| compound | symmetry | theory | result |
|---|---|---|---|
| NbCoAl | Pnma | r2SCAN | mass density 7.02 g/cm3; E<sub>hull</sub> (compound itself excluded from the hull) 78 meV per atom; cohesive energy of the solid 5.29 eV/atom; DOS at the Fermi level 0.66 per eV per atom |
| MnIn<sub>18</sub>Ga<sub>17</sub>As<sub>35</sub>Se | Pm | r2SCAN+rVV10 | mass density 5.47 g/cm3; E<sub>hull</sub> (compound itself excluded from the hull) 35 meV per atom |